Simulation summary

Calculations on CsBaVO4 in Pnma with r2SCAN yield a shortest V–O bond length of 1.70 angstrom, a shortest Ba–O bond length of 2.74 angstrom and a shortest Cs–O bond length of 2.96 angstrom.
Calculations on CaLaIrPd in F$\bar{4}$3m, #216 with r2SCAN yield a shortest Ca–Ir bond length of 3.06 angstrom, a shortest Ca–Pd bond length of 3.06 angstrom and a shortest La–Ir bond length of 3.06 angstrom.
With r2SCAN, we obtain for SrRhGa$_{3}$ in I4mm, #107 a shortest Rh–Ga bond length of 2.46 angstrom and a shortest Sr–Ga bond length of 3.27 angstrom.
Calculations on KCu$_{6}$P$_{2}$ in P4/mmm, #123 with r2SCAN yield a shortest Cu–P bond length of 2.26 angstrom, a first-neighbor distance r(Cu–Cu) of 2.51 angstrom and a shortest K–P bond length of 3.50 angstrom.
With r2SCAN, we obtain for K$_{2}$Na$_{2}$Nd$_{4}$Nb$_{2}$O$_{13}$ in C2/c, #15 a shortest Nb–O bond length of 1.83 angstrom, a shortest Na–O bond length of 2.27 angstrom, a shortest Nd–O bond length of 2.38 angstrom and a shortest K–O bond length of 2.83 angstrom.
With r²SCAN+U, we obtain for Mn$_{6}$O$_{11}$F in P1, #1 a shortest Mn–O bond length of 1.81 angstrom and a shortest Mn–F bond length of 1.94 angstrom.
Calculations on Ag$_{2}$MnCl$_{4}$ in I$\bar{4}$2m, #121 with r²SCAN+U+rVV10 yield a shortest Mn–Cl bond length of 2.38 angstrom and a shortest Ag–Cl bond length of 2.57 angstrom.
With r²SCAN+rVV10, we obtain for RbAgBaBr$_{4}$ in P2$_{1}$/m, #11 a shortest Ag–Br bond length of 2.59 angstrom, a shortest Ba–Br bond length of 3.24 angstrom and a shortest Rb–Br bond length of 3.35 angstrom.